Simulation summary

PBEsol predicts that Y5InN6 [P2/m] (remark: without LO-TO splitting) has a maximum zone-center phonon frequency (no LO-TO splitting) of 565 cm-1. HSE12 gives C11b molybdenum digermanide (remark: without LO-TO splitting) a maximum zone-center phonon frequency (no LO-TO splitting) of 285 cm-1. r2SCAN+D3(BJ) predicts that BeZn4STe4 [I-4] (remark: without LO-TO splitting) has a maximum zone-center phonon frequency (no LO-TO splitting) of 452 cm-1. LDA predicts that HfYB4 [Pmmm] (remark: without LO-TO splitting) has a maximum zone-center phonon frequency (no LO-TO splitting) of 820 cm-1. HSE06 gives Tl3TeBr [C2/m] (remark: without LO-TO splitting) a maximum zone-center phonon frequency (no LO-TO splitting) of 100 cm-1. rVV10 gives HfZrS3Se [Pm] (under uniaxial strain of -2% in the [001] direction) (remark: without LO-TO splitting) a maximum zone-center phonon frequency (no LO-TO splitting) of 309 cm-1. r2SCAN predicts that As5AlN3P3 [P3m1] (remark: without LO-TO splitting) has a maximum zone-center phonon frequency (no LO-TO splitting) of 660 cm-1. PBEsol gives KNaTa2O6 [Fm-3m] (remark: without LO-TO splitting) a maximum zone-center phonon frequency (no LO-TO splitting) of 945 cm-1.